When LaYCo (space group Immm) (-0.8% uniaxial strain along [100]) is calculated with r2SCAN, the mean density of states in a window of roughly ±0.2 eV centred on E$_{F}$ is 0.818 states/eV per atom, the total energy per atom referenced to zero strain is 0.354 meV atom⁻¹ and the σ (uniaxial, tension positive) is -0.626 GPa.

We ran HSE06 on BaMgZnAl (space group F-43m) (at 1.5 GPa) and found that its mean density of states in a window of roughly ±0.2 eV centred on E$_{F}$ is 0.424 states/eV per atom and its average v$_{F}$ is 7.661 10⁵ m/s.

We ran MS-B86bl on MoIr$_{3}$ (space group Pm-3m) and found that its mean density of states in a window of roughly ±0.2 eV centred on E$_{F}$ is 0.742 states/eV per atom and its average v$_{F}$ is 4.838 10⁵ m/s.

When Ti$_{2}$Ru$_{3}$PtAl$_{2}$ (space group I-4m2) is calculated with PBEsol, the mean density of states in a window of roughly ±0.2 eV centred on E$_{F}$ is 0.080 states/eV per atom, the G$_{VRH}$ is 124.3 GPa, the Young's modulus (Voigt–Reuss–Hill average) is 315.9 GPa, the elastic stiffness constant C$_{11}$ is 386.9 GPa, the elastic stiffness constant C$_{12}$ is 151.6 GPa and the elastic stiffness constant C$_{13}$ is 148.9 GPa.

When Ti$_{2}$AlN MAX phase (+1% biaxial strain in the (0001) plane) is calculated with optB86b-vdW, the mean density of states in a window of roughly ±0.2 eV centred on E$_{F}$ is 0.479 states/eV per atom, the total energy per atom referenced to zero strain is 2.434 meV atom⁻¹ and the average in-plane stress (tensile positive) is 3.185 GPa.

When YZn$_{4}$Ag (space group F-43m) is calculated with MS2, the mean density of states in a window of roughly ±0.2 eV centred on E$_{F}$ is 0.510 states/eV per atom.

We ran r2SCAN on Ni2Si (space group Fm-3m) and found that its mean density of states in a window of roughly ±0.2 eV centred on E$_{F}$ is 0.664 states/eV per atom, its average v$_{F}$ is 4.373 10⁵ m/s, its free-carrier plasma energy averaged over all directions is 6.421 eV and its ρ$_{0λ}$ averaged over transport directions is 6.838 10⁻¹⁶ Ω m². When Ni2Si (Pnma) is measured, the plasma energy is 2.4 eV (optical).

We ran optB88-vdW on SrZn$_{2}$P (space group I-4m2) (on the lattice of SrAu2P) and found that its mean density of states in a window of roughly ±0.2 eV centred on E$_{F}$ is 0.391 states/eV per atom and its average v$_{F}$ is 5.378 10⁵ m/s.

When Ca$_{2}$AuZn$_{2}$ (space group Immm) is calculated with r2SCAN, the mean density of states in a window of roughly ±0.2 eV centred on E$_{F}$ is 0.554 states/eV per atom, the free-carrier plasma energy averaged over all directions is 5.148 eV and the ρ$_{0λ}$ averaged over transport directions is 12.77 10⁻¹⁶ Ω m².

We ran PBEsol on InCu$_{2}$Bi (space group Pmmn) and found that its mean density of states in a window of roughly ±0.2 eV centred on E$_{F}$ is 0.326 states/eV per atom, its G$_{VRH}$ is 30.79 GPa, its Young's modulus (Voigt–Reuss–Hill average) is 82.29 GPa, its Poisson's ratio from the Hill-averaged bulk and shear moduli is 0.336, its longitudinal wave speed c$_{L}$ in a polycrystal is 3.599 km s⁻¹ and its transverse acoustic velocity v$_{T}$ in polycrystalline form is 1.788 km s⁻¹.

When LuNi$_{2}$Si$_{2}$ (space group I4/mmm) (+2% uniaxial strain along [100]) is calculated with r2SCAN, the mean density of states in a window of roughly ±0.2 eV centred on E$_{F}$ is 0.557 states/eV per atom, the total energy per atom referenced to zero strain is 3.360 meV atom⁻¹ and the σ (uniaxial, tension positive) is 3.946 GPa.

When ordered TlOCl$_{0.5}$I$_{0.5}$ (space group Pmm2) (+2.4% biaxial strain in the (001) plane) is calculated with PBEsol+D3, the mean density of states in a window of roughly ±0.2 eV centred on E$_{F}$ is 0.138 states/eV per atom.

We ran mBEEF on ScPd$_{5}$P (space group P4/mmm) and found that its mean density of states in a window of roughly ±0.2 eV centred on E$_{F}$ is 0.237 states/eV per atom.

We ran rVV10 on ordered TiS$_{1.5}$Se$_{0.5}$ (space group Pm) and found that its mean density of states in a window of roughly ±0.2 eV centred on E$_{F}$ is 0.208 states/eV per atom.

When Ga$_{5}$N$_{2}$P$_{2}$As (space group R3m) is calculated with HSEsol, the mean density of states in a window of roughly ±0.2 eV centred on E$_{F}$ is 0.044 states/eV per atom.

When CaScCu$_{2}$Pb$_{2}$ (space group P-3m1) is calculated with r2SCAN+rVV10, the mean density of states in a window of roughly ±0.2 eV centred on E$_{F}$ is 0.420 states/eV per atom.

We ran r2SCAN on Ti$_{3}$WC$_{2}$As$_{2}$ (space group P3m1) and found that its mean density of states in a window of roughly ±0.2 eV centred on E$_{F}$ is 0.218 states/eV per atom.

We ran r2SCAN+SOC on half-Heusler magnesium silver antimonide and found that its mean density of states in a window of roughly ±0.2 eV centred on E$_{F}$ is 0.119 states/eV per atom.

When ScRuNiAl (space group F-43m) is calculated with r2SCAN, the mean density of states in a window of roughly ±0.2 eV centred on E$_{F}$ is 0.225 states/eV per atom and the average v$_{F}$ is 3.877 10⁵ m/s.

We ran HSE06 on ScTiInAl (space group I4/mmm) (on the lattice of ZrScInAl) and found that its mean density of states in a window of roughly ±0.2 eV centred on E$_{F}$ is 0.286 states/eV per atom, its spin polarisation near the Fermi level is -11.02 % and its maximum atom-resolved spin moment is 1.509 μB.

When CaTiNiAs$_{2}$ (space group I-4m2) is calculated with r2SCAN-L, the mean density of states in a window of roughly ±0.2 eV centred on E$_{F}$ is 0.224 states/eV per atom.

We ran HSE06 on Ge$_{3}$S$_{4}$Te$_{2}$ (space group P3m1) (on the lattice of Sn3S4Te2) and found that its mean density of states in a window of roughly ±0.2 eV centred on E$_{F}$ is 0.269 states/eV per atom.

We ran r2SCAN on scandium monogermanide (space group Cmcm) (+1.6% biaxial strain in the (001) plane, other dimensions held) and found that its mean density of states in a window of roughly ±0.2 eV centred on E$_{F}$ is 0.474 states/eV per atom, its average v$_{F}$ is 4.734 10⁵ m/s, its total energy per atom referenced to zero strain is 7.101 meV atom⁻¹ and its average in-plane stress (tensile positive) is 3.520 GPa.

We ran PBEsol on Si$_{2}$Al (space group P4/mmm) and found that its mean density of states in a window of roughly ±0.2 eV centred on E$_{F}$ is 0.399 states/eV per atom, its average v$_{F}$ is 10.13 10⁵ m/s, its free-carrier plasma energy averaged over all directions is 11.01 eV, its in-plane Drude plasma frequency is 11.02 eV, its Drude plasma energy ħω_p along the c axis is 10.98 eV and its ρ$_{0λ}$ averaged over transport directions is 5.577 10⁻¹⁶ Ω m².

We ran PBEsol on Hf$_{2}$NbZn (space group P4/mmm) and found that its mean density of states in a window of roughly ±0.2 eV centred on E$_{F}$ is 1.067 states/eV per atom, its average v$_{F}$ is 3.548 10⁵ m/s, its free-carrier plasma energy averaged over all directions is 5.246 eV, its in-plane Drude plasma frequency is 5.761 eV, its ρ$_{0λ}$ averaged over transport directions is 8.226 10⁻¹⁶ Ω m² and its in-plane ρλ product is 6.888 10⁻¹⁶ Ω m².

We ran r2SCAN+SOC on ScZnGa$_{5}$ (space group P4/mmm) and found that its mean density of states in a window of roughly ±0.2 eV centred on E$_{F}$ is 0.316 states/eV per atom.

When Ba2Zn2SiGe (space group P-6m2) is calculated with r2SCAN, the mean density of states in a window of roughly ±0.2 eV centred on E$_{F}$ is 0.213 states/eV per atom.

When CaAg$_{4}$P$_{2}$ (space group Cmmm) (+1.6% biaxial strain in the (001) plane, other dimensions held) is calculated with vdW-DF-C09, the mean density of states in a window of roughly ±0.2 eV centred on E$_{F}$ is 0.263 states/eV per atom, the total energy per atom referenced to zero strain is 5.928 meV atom⁻¹ and the average in-plane stress (tensile positive) is 3.130 GPa.

We ran HSE06 on NbNi$_{2}$ (space group Immm) (+3.6% biaxial strain in the (001) plane) and found that its mean density of states in a window of roughly ±0.2 eV centred on E$_{F}$ is 0.475 states/eV per atom and its average v$_{F}$ is 5.372 10⁵ m/s.

When Ru$_{2}$PtNi (space group Cmmm) (+0.8% biaxial strain in the (100) plane) is calculated with LDA, the mean density of states in a window of roughly ±0.2 eV centred on E$_{F}$ is 1.472 states/eV per atom, the average v$_{F}$ is 3.581 10⁵ m/s, the total energy per atom referenced to zero strain is 2.512 meV atom⁻¹ and the average in-plane stress (tensile positive) is 3.791 GPa.

When Hf$_{3}$Sn (space group P6$_{3}$/mmc) is calculated with PBEsol+SOC, the mean density of states in a window of roughly ±0.2 eV centred on E$_{F}$ is 0.780 states/eV per atom.

When Ti$_{2}$Bi (space group I4/mmm) is calculated with PBEsol, the mean density of states in a window of roughly ±0.2 eV centred on E$_{F}$ is 1.217 states/eV per atom.